r2SCAN with HSE06 band edges gives Pd on top of InGaAs2 (001) (remark: this method failed a lab check: a barrier's change between two contacts on one III–V crystal; this method failed a lab check: a barrier's change between two nitrides or other such compounds on Si or Ge) an Ec − EF at the interface of -0.03 eV and an EF − Ev at the interface of 0.55 eV.

r2SCAN+rVV10 gives a film of AlN (10-10) (P63mc) on Ru (10-10) (P63/mmc) (remark: this method missed its lab check) a bulk static dielectric constant of the film material along the film normal of 7.74 and an optical dielectric constant of the film's bulk crystal along the film normal of 4.19.

HSE06+SOC predicts that Al0.0625Ga0.9375P0.1875Sb0.8125/Hg0.0625Cd0.5625Mg0.375Se on a (110) AlP0.125Sb0.875 substrate (remark: this method failed a lab check: barrier for electrons) has a conduction band offset (Hg0.0625Cd0.5625Mg0.375Se relative to Al0.0625Ga0.9375P0.1875Sb0.8125) of -0.276 eV.

hybrid DFT (HSE06) predicts that Pt(311)/GaN(10-10) interface with Sb on the N site (2.02×10¹⁴/cm²) (remark: a nearly equal site gives another shift; a lone dopant may differ; an idealized interface; the same calculation in r2SCAN failed its lab check on Si and Ge) has an electron Schottky barrier height of 0.88 eV and a p-type Schottky barrier height of 2.31 eV.